Simulation summary

Q: What does r2SCAN+SOC give for a neutral Ar interstitial in La3Te4 (space group I-43d) (28-atom cell, Te-rich) (remark: doubtful: it includes the strain energy of another functional's geometry)?
A: The formation energy is 4.09 eV.

Task: estimate the r2SCAN meta-GGA result for the (010) surface plane of PbCl2-type europium dichloride (6.6 Å film).
Answer: surface energy γ 0.30 J m-2

Q: What does r2SCAN meta-GGA give for the (100) surface plane of ordered Mn₂Ga₀.₅Al₀.₅ (space group Cmmm) (7.8 Å film) (remark: doubtful)?
A: The work function Φ is 4.40 eV.

Task: estimate the HSE12s result for the (010) surface plane of Cd₂Hg₂S₅Zn (space group Cm) (4.1 Å film).
Answer: calculated minimum direct band gap 2.761 eV

Task: estimate the HSE06 hybrid DFT result for the (001) surface plane of Ge₂Hf₂NbTa (space group Immm) (7.3 Å film).
Answer: N(E) within ~0.2 eV of EF 0.450 states/eV per atom

Q: What does PET-OMAD-S (machine-learned potential) give for Hf4MoPd3 (space group P4/mmm)?
A: The E_f is -0.53 eV atom⁻¹.

Task: estimate the PET-OMAD-S+D3(BJ) (machine-learned potential) result for the (112̄0) surface plane of S₂SeTe₂Zn₅ (space group R3m) (4.0 Å film).
Answer: surface energy γ 0.49 J m-2

Task: estimate the GGA-PBEsol result for the (110) surface plane of F₆NbPb (space group Fm3̄m) (9.4 Å film).
Answer: surface energy γ 0.21 J m-2

Task: estimate the PBEsol+SOC result for the (100) surface plane of CaCl₆CsMn (space group C2) (3.5 Å film).
Answer: largest local magnetic moment (spin contribution) 3.574 Bohr magnetons and maximum absolute m_orb over all atomic sites 0.006 Bohr magnetons

Task: estimate the GGA-PBEsol result for V substituting for Mn (site 1 of 4) in Mn (space group I-43m) (1 in 29).
Answer: lattice parameter a 8.489 Å, mean distance between the dopant and its 16 nearest neighbours 2.646 Å and relative change in volume per atom 0.084 %

Task: estimate the rev-vdW-DF2 result for Bi₃GaS₃SeTe₂ (space group Pm).
Answer: E_f -0.37 eV atom⁻¹

Task: estimate the GGA-PBEsol result for Ge substituting for Sn in Ta3Sn (space group Pm-3n) (1 in 8).
Answer: N(E) within ~0.4 eV of EF 0.960 states/eV per atom